First-principles data

- ordered Ba₀.₇₅Ca₀.₂₅F₂ [Pm-3m]: DFT-r2SCAN E_f -4.2 eV atom⁻¹